{"compound": "LiCrGeO4", "space_group": "Imma", "method": "r²SCAN+U", "magnetic moment per atom [μB/atom]": 0.00}
{"compound": "Ti2Co2SnSb", "space_group": "#122", "method": "GGA-PBE", "magnetic moment per atom [μB/atom]": 0.00}
{"compound": "bismuth tellurium chloride", "space_group": "#186", "method": "r²SCAN+rVV10", "magnetic moment per atom [μB/atom]": 0.00}
{"compound": "C2H4O3Se", "space_group": "#2", "method": "r²SCAN+rVV10", "magnetic moment per atom [μB/atom]": 0.00}